At the rev-vdW-DF2 level, Al(N(CH3)2)Cp adsorbed on Al/Cu-terminated η2-CuAl(001) (axes b < c < a) (remark: this method missed its lab check) shows a formation energy (reference phases: Al(s), CH$_{4}$(g), NH$_{3}$(g), H$_{2}$(g)) of 5.56 eV.
At the harmonic transition-state theory on r2SCAN+rVV10//rev-vdW-DF2 level, the reaction TaCl* → Ta* + Cl* on Al-terminated Al3Ta(110) precovered with 17.2 Al per nm² (1.4 nm² cell) (remark: the same calculation in rev-vdW-DF2 missed its lab check on clean surfaces' barriers; the surface itself rearranges; an adsorbed state may be short-lived; a lower path, on which other bonds change too, may exist) shows a common logarithm of the rate constant of the back reaction in s⁻¹ per site, at 300 °C and unit coverages of 13.1.
According to B2GP-PLYP-D3(BJ)//ωB97X-D3(BJ), gaseous Y(NH2)(OiPr)2 (name: amidodiisopropoxoyttrium) (remark: not checked against measurements) has an IE_v of 8.60 eV, an adiabatic IP of 7.86 eV, a vertical EA of 0.17 eV, an AEA of 0.40 eV and a vertical electron detachment energy of the anion of 0.60 eV.
According to RPBE//rev-vdW-DF2, the reaction Ti(CH3)Cl3* → TiCl3* + CH3* on Si-terminated C54-TiSi2(111) precovered with 17.6 H per nm² (1.36 nm² cell) (remark: the surface itself rearranges; the layer rearranges into a higher form than its reference, and a lower one may exist; it may split as it lands; the layer has a lower arrangement that the search missed; the barrier may be far too high, as the path may not begin at the reactant's lowest pose; the search may have missed a lower arrangement of the layer; may include a further rebuilding of the surface; only an estimate, as no saddle converged; the reactant is unbound in this method, so this means little) has an activation barrier relative to the adsorbed reactant of 0.56 eV.